crystal, symmetry, method, result
triclinic B17H17S2, "P-1, triclinic", r2SCAN+rVV10, mean Bader basin volume (B) 6.2 Å³; mean Bader basin volume (H) 10.5 Å³; mean Bader basin volume (S) 25.3 Å³
monoclinic thallium palladium uranium sulfide (Tl2Pd2US4), "C2/m, monoclinic", r2SCAN, mean Bader basin volume (Tl) 29.8 Å³; mean Bader basin volume (Pd) 17.5 Å³; mean Bader basin volume (U) 18.4 Å³; mean Bader basin volume (S) 24.3 Å³
hexagonal indium niobium sulfide (InNb4S8), "P6_3/mmc, hexagonal", r2SCAN, mean Bader basin volume (In) 15.8 Å³; mean Bader basin volume (Nb) 13.2 Å³; mean Bader basin volume (S) 23.7 Å³
CaSb2O4, C2/m, r2SCAN+rVV10, mean Bader basin volume (Ca) 12.1 Å³; mean Bader basin volume (Sb) 21.6 Å³; mean Bader basin volume (O) 14.8 Å³
V6AuSb, Pm-3, r2SCAN, mean Bader basin volume (V) 12.4 Å³; mean Bader basin volume (Au) 23.2 Å³; mean Bader basin volume (Sb) 23.7 Å³
orthorhombic TlNbOCl4, "Pbca, orthorhombic", r2SCAN+rVV10, mean Bader basin volume (Tl) 30.8 Å³; mean Bader basin volume (Nb) 10.4 Å³; mean Bader basin volume (O) 14.8 Å³; mean Bader basin volume (Cl) 30.5 Å³
K2CuSb, Cmcm, r2SCAN+rVV10, mean Bader basin volume (K) 24.0 Å³; mean Bader basin volume (Cu) 28.0 Å³; mean Bader basin volume (Sb) 50.5 Å³
monoclinic Rb4HCl2F, "P2/m, monoclinic", r2SCAN+rVV10, mean Bader basin volume (Rb) 28.8 Å³; mean Bader basin volume (H) 20.6 Å³; mean Bader basin volume (Cl) 37.8 Å³; mean Bader basin volume (F) 20.3 Å³
orthorhombic intermetallic Sr4Cu3Al, "Pmm2, orthorhombic", r2SCAN, mean Bader basin volume (Sr) 24.3 Å³; mean Bader basin volume (Cu) 35.0 Å³; mean Bader basin volume (Al) 35.0 Å³
rhombohedral Ti2Sn(PO4)3, "R-3c, rhombohedral", r2SCAN+U, mean Bader basin volume (Ti) 7.3 Å³; mean Bader basin volume (Sn) 22.4 Å³; mean Bader basin volume (P) 2.8 Å³; mean Bader basin volume (O) 15.8 Å³
tetragonal potassium ytterbium magnesium arsenide (K2YbMgAs2), "P-4m2, tetragonal", r2SCAN+rVV10, mean Bader basin volume (K) 24.3 Å³; mean Bader basin volume (Yb) 18.4 Å³; mean Bader basin volume (Mg) 8.1 Å³; mean Bader basin volume (As) 49.6 Å³
monoclinic Ag2TeSe2S, "Cc, monoclinic", r2SCAN+rVV10, mean Bader basin volume (Ag) 20.7 Å³; mean Bader basin volume (Te) 23.7 Å³; mean Bader basin volume (Se) 26.4 Å³; mean Bader basin volume (S) 24.0 Å³
orthorhombic rubidium metatitanate (Rb2TiO3), "Cmcm, orthorhombic", r2SCAN, mean Bader basin volume (Rb) 24.0 Å³; mean Bader basin volume (Ti) 7.7 Å³; mean Bader basin volume (O) 16.3 Å³
CsRuS2, C2/m, r2SCAN+rVV10, mean Bader basin volume (Cs) 35.1 Å³; mean Bader basin volume (Ru) 17.1 Å³; mean Bader basin volume (S) 28.5 Å³
trigonal Nb3TeI4Cl3, "P3m1, trigonal", r2SCAN+rVV10, mean Bader basin volume (Nb) 14.8 Å³; mean Bader basin volume (Te) 34.7 Å³; mean Bader basin volume (I) 39.4 Å³; mean Bader basin volume (Cl) 28.5 Å³
Sr2Ni3PdAs4, P-4m2, r2SCAN, mean Bader basin volume (Sr) 17.1 Å³; mean Bader basin volume (Ni) 14.0 Å³; mean Bader basin volume (Pd) 18.9 Å³; mean Bader basin volume (As) 20.8 Å³
orthorhombic strontium rhodium iridium nitride (Sr2RhIrN2), "Pmmm, orthorhombic", r2SCAN, mean Bader basin volume (Sr) 17.4 Å³; mean Bader basin volume (Rh) 24.3 Å³; mean Bader basin volume (Ir) 26.3 Å³; mean Bader basin volume (N) 12.8 Å³
monoclinic intermetallic Y8Ag2Ga, "C2/m, monoclinic", r2SCAN, mean Bader basin volume (Y) 22.7 Å³; mean Bader basin volume (Ag) 41.5 Å³; mean Bader basin volume (Ga) 43.4 Å³
orthorhombic intermetallic ScHf3, "Pmm2, orthorhombic", r2SCAN, mean Bader basin volume (Sc) 13.2 Å³; mean Bader basin volume (Hf) 25.8 Å³
CaAgScSe3, Cmcm, r2SCAN, mean Bader basin volume (Ag) 19.3 Å³; mean Bader basin volume (Ca) 14.5 Å³; mean Bader basin volume (Sc) 11.3 Å³; mean Bader basin volume (Se) 30.9 Å³
monoclinic strontium molybdenum oxide (Sr3MoO6), "C2/m, monoclinic", r2SCAN, mean Bader basin volume (Sr) 16.9 Å³; mean Bader basin volume (Mo) 8.4 Å³; mean Bader basin volume (O) 14.8 Å³
C13H10BrClN2PdS, P-1, r2SCAN+rVV10, mean Bader basin volume (N) 11.7 Å³; mean Bader basin volume (H) 6.7 Å³; mean Bader basin volume (Pd) 21.1 Å³; mean Bader basin volume (C) 10.2 Å³; mean Bader basin volume (S) 20.2 Å³; mean Bader basin volume (Br) 38.0 Å³
tetragonal intermetallic SrSc4Pd5, "P4/mmm, tetragonal", r2SCAN, mean Bader basin volume (Sr) 19.0 Å³; mean Bader basin volume (Sc) 10.9 Å³; mean Bader basin volume (Pd) 25.9 Å³
Nb2NiSe2S4, C2/m, r2SCAN+rVV10, mean Bader basin volume (Ni) 12.0 Å³; mean Bader basin volume (Nb) 12.2 Å³; mean Bader basin volume (Se) 25.5 Å³; mean Bader basin volume (S) 22.7 Å³
Ce3Al4Si6, P-3m1, r2SCAN, mean Bader basin volume (Ce) 21.8 Å³; mean Bader basin volume (Al) 8.4 Å³; mean Bader basin volume (Si) 29.0 Å³
orthorhombic barium rhodium arsenide (Ba2Rh5As4), "Fmmm, orthorhombic", r2SCAN, mean Bader basin volume (Ba) 25.1 Å³; mean Bader basin volume (Rh) 19.2 Å³; mean Bader basin volume (As) 18.9 Å³
alpha-BiBr, C2/m, r2SCAN+rVV10, mean Bader basin volume (Bi) 32.9 Å³; mean Bader basin volume (Br) 36.4 Å³
monoclinic strontium pyrotantalate (Sr2Ta2O7), "C2/m, monoclinic", r2SCAN, mean Bader basin volume (Sr) 17.8 Å³; mean Bader basin volume (Ta) 11.3 Å³; mean Bader basin volume (O) 19.5 Å³
monoclinic potassium uranium plutonium sulfide (K2UPu2S6), "C2/m, monoclinic", r2SCAN+rVV10, mean Bader basin volume (K) 22.0 Å³; mean Bader basin volume (U) 19.9 Å³; mean Bader basin volume (Pu) 20.7 Å³; mean Bader basin volume (S) 34.0 Å³
orthorhombic Am4O3Br4, "Pmm2, orthorhombic", r2SCAN+rVV10, mean Bader basin volume (Am) 20.9 Å³; mean Bader basin volume (O) 12.8 Å³; mean Bader basin volume (Br) 30.9 Å³
tetragonal calcium rhodium gallium germanide (Ca2Rh4GaGe3), "P-4m2, tetragonal", r2SCAN, mean Bader basin volume (Ca) 13.3 Å³; mean Bader basin volume (Rh) 21.2 Å³; mean Bader basin volume (Ga) 14.9 Å³; mean Bader basin volume (Ge) 17.2 Å³
KNaPb2F6, P21/c, r2SCAN, mean Bader basin volume (K) 19.2 Å³; mean Bader basin volume (Na) 8.1 Å³; mean Bader basin volume (Pb) 23.7 Å³; mean Bader basin volume (F) 16.5 Å³